DFT results

clean Si(001)-(2×1) surface, band of the rock of SiH2 bonded to Cl and Si (mixed with the motion of the slab's own bonds; one mode per cell) at the reacting site after the step SiH3Cl(g) → SiH2Cl* + H* (at the two atoms of one dimer (bare Si and bare Si)), in-plane cell area of 2.4 nm²
functional: r²SCAN+rVV10
remark: the product may have lower forms
harmonic wavenumber: 492 cm^-1
harmonic wavenumber with deuterium substituted for hydrogen: 416 cm^-1

amorphous SiO$_2$ surface model (OH coverage = 4.1 nm⁻²), band of the O-H stretch of hydrogen-bonded OH bonded to Si (the highest in wavenumber of 3 such; one mode per cell) at the reacting site after the step O-H* + SiMe3(NMe2) → O-SiMe2(NMe2)* + CH4, in-plane cell area of 1.5 nm²
functional: r²SCAN+rVV10
remark: such values missed their lab check in r2SCAN+rVV10; one small patch, and a learned potential made the glass; noisy force constants; the product may have lower forms
harmonic wavenumber: 3421 cm^-1
harmonic wavenumber with deuterium substituted for hydrogen: 2491 cm^-1